* trigonal Ga2 N2 Ta1 Ti3 (space group P3m1), Fe incorporated on the Ga sublattice (Fe_Ga) (next to 6 Ga and 6 Ti), 1-in-8 replacement: r2SCAN density of states within about 0.4 eV of the Fermi energy 0.424 states/eV per atom, degree of spin polarisation around EF 2.16 %, net μ_spin per cell 1.939 Bohr magnetons, maximum local spin moment 2.979 Bohr magnetons
* Hf1 S2 Ta1 Te2, two-dimensional crystal: r2SCAN density of states within about 0.4 eV of the Fermi energy 0.421 states/eV per atom
* 1T-TaS2 (space group P-3m1), Ru substituting for Ta, 11.1% Ru: HSE06 density of states within about 0.4 eV of the Fermi energy 0.315 states/eV per atom
* tetragonal O12 V1 W4 (space group I4/mmm), neutral B at an interstitial site (B_i), simulation box of 34 atoms: r²SCAN+D3(BJ) density of states within about 0.4 eV of the Fermi energy 0.276 states/eV per atom, degree of spin polarisation around EF 26.82 %, net μ_spin per cell 5.767 Bohr magnetons, maximum local spin moment 2.371 Bohr magnetons
* cubic Al1 Mg1 Rh2 (space group Fm-3m): r2SCAN (remark: doubtful) density of states within about 0.4 eV of the Fermi energy 0.318 states/eV per atom
* tetragonal Ca1 In5 Zn1 (space group P4/mmm), Au incorporated on the Zn sublattice (Au_Zn), 1-in-4 replacement: WC density of states within about 0.4 eV of the Fermi energy 0.433 states/eV per atom
* rhombohedral Ag6 Al1 In1 (space group R-3), Mg incorporated on the In sublattice (Mg_In), 1-in-4 replacement: r2SCAN density of states within about 0.4 eV of the Fermi energy 0.273 states/eV per atom
* tetragonal Ni9 Sb1 Ti2 (space group P4/mmm), neutral Ni vacancy (V_Ni) (site 2 of 4), simulation box of 48 atoms: r²SCAN+rVV10 density of states within about 0.4 eV of the Fermi energy 0.483 states/eV per atom
* tetragonal Ni5 Pd1 Se8 (space group I-4m2), neutral Se vacancy (V_Se) (next to 4 Ni), simulation box of 28 atoms: r2SCAN density of states within about 0.4 eV of the Fermi energy 0.540 states/eV per atom
* orthorhombic Ag1 Ca1 La1 Si3 (space group Fmmm), Zn incorporated on the Si sublattice (Zn_Si) (site 1 of 2), 1-in-12 replacement: r2SCAN density of states within about 0.4 eV of the Fermi energy 0.336 states/eV per atom
* monoclinic Ca1 Sb3 (space group C2/m), neutral Ca-on-Sb antisite defect (Ca_Sb) (3-fold site), simulation box of 32 atoms: HISS density of states within about 0.4 eV of the Fermi energy 0.155 states/eV per atom
* orthorhombic Mg1 Pd2 Zn1 (space group Immm): AM05 density of states within about 0.4 eV of the Fermi energy 0.235 states/eV per atom